amorphous indium-gallium oxide (1:5 In:Ga), O atom (bonded to 1 In and 3 Ga; 3.54 Å from the defect) at an O vacancy (charge +2; the missing O was bonded to 3 Ga; nearest metals Ga at 2.0 Å, Ga at 2.0 Å, Ga at 2.3 Å, Ga at 2.8 Å and Ga at 3.0 Å) | HSE06 on r2SCAN geometries (remark: such values missed their lab check; a learned potential made the glass) | ¹⁷O quadrupolar coupling constant C_Q: 2.91 MHz
amorphous indium-gallium oxide (1:1 In:Ga), O atom (bonded to 2 In and 1 Ga; 3.63 Å from the defect) at interstitial H (charge -1; as a hydroxyl; nearest metals In at 2.5 Å, In at 2.5 Å, In at 2.6 Å, In at 2.8 Å and Ga at 3.0 Å) | r2SCAN (remark: such values missed their lab check; a learned potential made the glass; metals trap two of the electrons, and in HSE06 such forms are almost never as stable as charge +1; includes a lasting rearrangement of the glass; the sign means little, as η is near 1) | ¹⁷O quadrupolar coupling constant C_Q: 4.62 MHz | electric field gradient asymmetry parameter: 0.96
amorphous Ga-Zn oxide (Ga:Zn = 1:1), O atom (bonded to 3 Ga at 1.86 to 1.92 Å), defect-free, quenched sample 6 | HSE06 on r2SCAN geometries (remark: such values missed their lab check; a learned potential made the glass) | ¹⁷O quadrupolar coupling constant C_Q: 5.75 MHz
InGaZnO4 (amorphous, quench rate = 270 K/ps), O atom (bonded to 2 In, 1 Ga and 1 Zn; to 1 In, 1 Ga and 1 Zn without the defect; 3.84 Å from the defect) at interstitial H (charge -1; as a hydroxyl; nearest metals Zn at 2.3 Å, Zn at 2.4 Å, In at 3.0 Å, Ga at 3.0 Å and In at 3.0 Å) | LAK on r2SCAN geometries (remark: such values missed their lab check; a learned potential made the glass; metals trap two of the electrons, and in HSE06 such forms are almost never as stable as charge +1) | ¹⁷O quadrupolar coupling constant C_Q: 3.46 MHz
amorphous In-Zn oxide (In:Zn = 1:5), O atom (bonded to 4 Zn; 3.44 Å from the defect) at an O vacancy (charge 0; the missing O was bonded to 1 In and 3 Zn; nearest metals In at 2.1 Å, Zn at 2.2 Å, Zn at 2.5 Å, Zn at 2.7 Å and Zn at 3.1 Å) | r2SCAN (remark: such values missed their lab check; a learned potential made the glass; it may ionize in a larger cell) | ¹⁷O quadrupolar coupling constant C_Q: 1.50 MHz | electric field gradient asymmetry parameter: 0.63
a-Ga2O3, O atom (bonded to 3 Ga at 1.80 to 2.15 Å), defect-free, quenched sample 6 | HSE06 on r2SCAN geometries (remark: such values missed their lab check; a learned potential made the glass) | ¹⁷O quadrupolar coupling constant C_Q: 5.31 MHz
amorphous oxide with a metal composition of In:Ga:Zn = 10:1:1, O atom (bonded to 3 In and 1 Zn; 3.23 Å from the defect) at an O vacancy with one H 3.3 Å away (charge -1; as H on metal; the missing O was bonded to 2 Ga and 1 Zn; the metals nearest to the vacant site are Ga at 1.6 Å, In at 2.0 Å, Ga at 2.2 Å, Zn at 3.3 Å and In at 3.7 Å) | r2SCAN (remark: such values missed their lab check; a learned potential made the glass; it may ionize in a larger cell; metals trap two of the electrons, and in HSE06 such forms are almost never as stable as charge +1; includes a lasting rearrangement of the glass) | ¹⁷O quadrupolar coupling constant C_Q: -2.80 MHz | electric field gradient asymmetry parameter: 0.86
amorphous oxide with a metal composition of In:Ga:Zn = 2:3:1, O atom (bonded to 2 Ga and 1 Zn; 2.82 Å from the defect) at an O vacancy (charge 0; the missing O was bonded to 1 In and 2 Ga; nearest metals Ga at 1.6 Å, In at 1.7 Å, Ga at 2.8 Å, Ga at 3.2 Å and Ga at 3.6 Å) | LAK on r2SCAN geometries (remark: such values missed their lab check; a learned potential made the glass; includes a lasting rearrangement of the glass) | ¹⁷O quadrupolar coupling constant C_Q: 4.41 MHz
amorphous gallium-zinc oxide (2:1 Ga:Zn), O atom (bonded to 2 Ga and 1 Zn; 2.56 Å from the defect) at an O vacancy (charge +2; the missing O was bonded to 3 Ga; nearest metals Ga at 2.1 Å, Ga at 2.1 Å, Ga at 2.6 Å, Ga at 2.8 Å and Zn at 2.9 Å) | HSE06 on r2SCAN geometries (remark: such values missed their lab check; a learned potential made the glass) | ¹⁷O quadrupolar coupling constant C_Q: 4.92 MHz
amorphous gallium-zinc oxide (5:1 Ga:Zn), O atom (bonded to 2 Ga and 1 Zn; 2.39 Å from the defect) at an O vacancy with one H 2.2 Å away (charge -1; as H on metal; the missing O was bonded to 2 Ga and 1 Zn; the metals nearest to the vacant site are Ga at 1.4 Å, Ga at 1.6 Å, Zn at 2.4 Å, Ga at 2.7 Å and Zn at 3.1 Å) | r2SCAN (remark: such values missed their lab check; a learned potential made the glass; metals trap two of the electrons) | ¹⁷O quadrupolar coupling constant C_Q: 5.72 MHz | electric field gradient asymmetry parameter: 0.53
amorphous oxide with a metal composition of In:Ga:Zn = 3:1:1, O atom (bonded to 2 In and 2 Ga; 3.01 Å from the defect) at an O vacancy holding two H (charge +2; as one H on metal and a hydroxyl; the missing O was bonded to 2 In and 1 Ga; nearest metals Ga at 1.7 Å, In at 2.3 Å, In at 2.9 Å, In at 3.3 Å and Zn at 3.4 Å) | r2SCAN (remark: such values missed their lab check; a learned potential made the glass; includes a lasting rearrangement of the glass) | ¹⁷O quadrupolar coupling constant C_Q: 4.60 MHz | electric field gradient asymmetry parameter: 0.35
amorphous oxide with a metal composition of In:Ga:Zn = 2:1:1, O atom (bonded to 2 In, 1 Ga and 1 Zn; 3.74 Å from the defect) at interstitial H (charge -1; as a hydroxyl; nearest metals Ga at 2.4 Å, In at 2.5 Å, Ga at 2.7 Å, Zn at 2.7 Å and In at 2.7 Å) | LAK on r2SCAN geometries (remark: such values missed their lab check; a learned potential made the glass; metals trap two of the electrons, and in HSE06 such forms are almost never as stable as charge +1; includes a lasting rearrangement of the glass; the sign means little, as η is near 1) | ¹⁷O quadrupolar coupling constant C_Q: -2.73 MHz
amorphous oxide with a metal composition of In:Ga:Zn = 4:1:1, O atom (bonded to 1 In and 3 Zn; 3.79 Å from the defect) at interstitial H (charge -1; as a hydroxyl; nearest metals Zn at 2.4 Å, In at 2.5 Å, Zn at 2.7 Å, In at 2.8 Å and In at 3.0 Å) | r2SCAN (remark: such values missed their lab check; a learned potential made the glass; it may ionize in a larger cell; metals trap two of the electrons, and in HSE06 such forms are almost never as stable as charge +1) | ¹⁷O quadrupolar coupling constant C_Q: 3.17 MHz | electric field gradient asymmetry parameter: 0.59
amorphous Ga-Zn oxide (Ga:Zn = 1:2), O atom (bonded to 1 Ga and 3 Zn; 3.55 Å from the defect) at interstitial H (charge +1; as a hydroxyl; nearest metals Ga at 2.4 Å, Zn at 2.5 Å, Zn at 2.6 Å, Zn at 2.8 Å and Ga at 2.9 Å) | HSE06 on r2SCAN geometries (remark: such values missed their lab check; a learned potential made the glass; includes a lasting rearrangement of the glass) | ¹⁷O quadrupolar coupling constant C_Q: 2.78 MHz
amorphous indium-zinc oxide (1:2 In:Zn), O atom (bonded to 4 Zn; 3.02 Å from the defect) at an O vacancy with two H 4.3 Å away (charge 0; as two H on metals; the missing O was bonded to 4 In; the metals nearest to the vacant site are In at 2.2 Å, In at 2.7 Å, In at 2.7 Å, In at 2.9 Å and Zn at 3.0 Å) | HSE06 on r2SCAN geometries (remark: such values missed their lab check; a learned potential made the glass; includes a lasting rearrangement of the glass) | ¹⁷O quadrupolar coupling constant C_Q: 2.72 MHz
amorphous oxide with a metal composition of In:Ga:Zn = 3:2:1, O atom (bonded to 2 In, 1 Ga and 1 Zn; to 1 In, 1 Ga and 1 Zn without the defect; 2.71 Å from the defect) at an O vacancy (charge +2; the missing O was bonded to 1 In and 2 Ga; nearest metals Ga at 1.7 Å, In at 2.3 Å, Ga at 2.9 Å, Ga at 3.0 Å and In at 3.5 Å) | r2SCAN (remark: such values missed their lab check; a learned potential made the glass; the sign means little, as η is near 1) | ¹⁷O quadrupolar coupling constant C_Q: 4.49 MHz | electric field gradient asymmetry parameter: 0.99
amorphous gallium-zinc oxide (1:5 Ga:Zn), O atom (bonded to 4 Zn; 3.08 Å from the defect) at an O vacancy (charge 0; the missing O was bonded to 4 Zn; nearest metals Zn at 1.5 Å, Zn at 1.7 Å, Zn at 2.4 Å, Zn at 2.9 Å and Zn at 3.0 Å) | LAK on r2SCAN geometries (remark: such values missed their lab check; a learned potential made the glass; includes a lasting rearrangement of the glass) | ¹⁷O quadrupolar coupling constant C_Q: -2.03 MHz
amorphous indium-zinc oxide (2:1 In:Zn), O atom (bonded to 3 In at 2.05 to 2.08 Å), defect-free, quenched sample 8 | r2SCAN (remark: such values missed their lab check; a learned potential made the glass) | ¹⁷O quadrupolar coupling constant C_Q: 5.90 MHz | electric field gradient asymmetry parameter: 0.35
amorphous In-Ga oxide (In:Ga = 2:1), O atom (bonded to 3 In at 2.03 to 2.13 Å), defect-free, quenched sample 8 | HSE06 on r2SCAN geometries (remark: such values missed their lab check; a learned potential made the glass) | ¹⁷O quadrupolar coupling constant C_Q: 5.10 MHz
amorphous oxide with a metal composition of In:Ga:Zn = 1:2:1, O atom (bonded to 2 Ga and 1 Zn; 2.73 Å from the defect) at an O vacancy holding one H (charge -1; as H on metal; the missing O was bonded to 2 In, 1 Ga and 1 Zn; nearest metals Zn at 1.9 Å, In at 2.3 Å, In at 2.3 Å, Ga at 2.5 Å and In at 3.4 Å) | HSE06 on r2SCAN geometries (remark: such values missed their lab check; a learned potential made the glass; it may ionize in a larger cell; metals trap two of the electrons, and in HSE06 such forms are almost never as stable as charge +1) | ¹⁷O quadrupolar coupling constant C_Q: 4.38 MHz
amorphous oxide with a metal composition of In:Ga:Zn = 1:1:2, O atom (bonded to 2 In and 1 Zn; 3.68 Å from the defect) at an O vacancy (charge +2; the missing O was bonded to 2 In and 2 Zn; nearest metals Zn at 2.3 Å, In at 2.3 Å, In at 2.4 Å, Zn at 2.9 Å and Zn at 3.2 Å) | HSE06 on r2SCAN geometries (remark: such values missed their lab check; a learned potential made the glass; includes a lasting rearrangement of the glass) | ¹⁷O quadrupolar coupling constant C_Q: 4.26 MHz
amorphous oxide with a metal composition of In:Ga:Zn = 2:1:3, O atom (bonded to 2 In and 1 Ga at 1.83 to 2.09 Å), defect-free, quenched sample 7 | HSE06 on r2SCAN geometries (remark: such values missed their lab check; a learned potential made the glass) | ¹⁷O quadrupolar coupling constant C_Q: 4.16 MHz
amorphous indium-gallium oxide (1:2 In:Ga), O atom (bonded to 1 In and 2 Ga at 1.86 to 2.29 Å), defect-free, quenched sample 5 | r2SCAN (remark: such values missed their lab check; a learned potential made the glass) | ¹⁷O quadrupolar coupling constant C_Q: 6.50 MHz | electric field gradient asymmetry parameter: 0.30
amorphous oxide with a metal composition of In:Ga:Zn = 5:1:3, O atom (bonded to 2 In and 2 Zn; 3.48 Å from the defect) at interstitial H (charge -1; as a hydroxyl; nearest metals Ga at 2.3 Å, Zn at 2.4 Å, In at 2.7 Å, Zn at 2.8 Å and In at 2.9 Å) | r2SCAN (remark: such values missed their lab check; a learned potential made the glass; it may ionize in a larger cell; metals trap two of the electrons, and in HSE06 such forms are almost never as stable as charge +1; includes a lasting rearrangement of the glass) | ¹⁷O quadrupolar coupling constant C_Q: -3.29 MHz | electric field gradient asymmetry parameter: 0.86
a-In2O3, O atom (bonded to 3 In; 3.30 Å from the defect) at an O vacancy (charge 0; the missing O was bonded to 4 In; nearest metals In at 1.9 Å, In at 2.0 Å, In at 2.4 Å, In at 2.5 Å and In at 3.6 Å) | r2SCAN (remark: such values missed their lab check; a learned potential made the glass; it may ionize in a larger cell) | ¹⁷O quadrupolar coupling constant C_Q: 5.84 MHz | electric field gradient asymmetry parameter: 0.30
amorphous In-Ga-Zn oxide (In:Ga:Zn = 5:1:6), O atom (bonded to 1 In, 1 Ga and 2 Zn; 2.57 Å from the defect) at interstitial H (charge -1; as H on metal; nearest metals In at 1.8 Å, Ga at 2.2 Å, Zn at 2.6 Å, Zn at 2.7 Å and Ga at 2.9 Å) | HSE06 on r2SCAN geometries (remark: such values missed their lab check; a learned potential made the glass; usually not the lowest form at this charge) | ¹⁷O quadrupolar coupling constant C_Q: -4.25 MHz
amorphous indium-gallium oxide (3:1 In:Ga), O atom (bonded to 4 In; 2.94 Å from the defect) (the higher in coupling of 2 such) at an O vacancy holding two H (charge 0; as two H on metals; the missing O was bonded to 4 In; nearest metals In at 2.2 Å, In at 2.2 Å, In at 2.2 Å, In at 2.4 Å and In at 3.7 Å) | HSE06 on r2SCAN geometries (remark: such values missed their lab check; a learned potential made the glass) | ¹⁷O quadrupolar coupling constant C_Q: 2.09 MHz
amorphous indium-zinc oxide (5:1 In:Zn), O atom (bonded to 3 In; 2.71 Å from the defect) at interstitial H (charge +1; as a hydroxyl; nearest metals In at 2.6 Å, In at 2.7 Å, In at 2.7 Å, In at 2.8 Å and In at 2.8 Å) | HSE06 on r2SCAN geometries (remark: such values missed their lab check; a learned potential made the glass) | ¹⁷O quadrupolar coupling constant C_Q: 3.39 MHz
amorphous In-Zn oxide (In:Zn = 1:3), O atom (bonded to 2 In and 2 Zn; 3.68 Å from the defect) at an O vacancy with one H 3.5 Å away (charge -1; as H on metal; the missing O was bonded to 1 In and 3 Zn; the metals nearest to the vacant site are Zn at 1.5 Å, Zn at 2.0 Å, Zn at 2.1 Å, In at 2.1 Å and In at 3.5 Å) | r2SCAN (remark: such values missed their lab check; a learned potential made the glass; it may ionize in a larger cell; metals trap two of the electrons, and in HSE06 such forms are almost never as stable as charge +1; the sign means little, as η is near 1) | ¹⁷O quadrupolar coupling constant C_Q: -1.94 MHz | electric field gradient asymmetry parameter: 0.92
amorphous In-Ga-Zn oxide (In:Ga:Zn = 2:1:2), O atom (bonded to 3 In and 1 Ga; 2.68 Å from the defect) at an O vacancy (charge 0; the missing O was bonded to 2 In and 2 Ga; nearest metals In at 1.9 Å, Ga at 2.1 Å, Ga at 2.2 Å, In at 2.4 Å and Zn at 2.9 Å) | LAK on r2SCAN geometries (remark: such values missed their lab check; a learned potential made the glass; it may ionize in a larger cell) | ¹⁷O quadrupolar coupling constant C_Q: 1.85 MHz
amorphous oxide with a metal composition of In:Ga:Zn = 1:3:6, O atom (bonded to 1 Ga and 3 Zn; 3.04 Å from the defect) at interstitial H (charge -1; as a hydroxyl; nearest metals Zn at 2.5 Å, Ga at 2.5 Å, Zn at 2.5 Å, Ga at 2.7 Å and Zn at 3.0 Å) | LAK on r2SCAN geometries (remark: such values missed their lab check; a learned potential made the glass; metals trap two of the electrons, and in HSE06 such forms are almost never as stable as charge +1; includes a lasting rearrangement of the glass) | ¹⁷O quadrupolar coupling constant C_Q: -1.49 MHz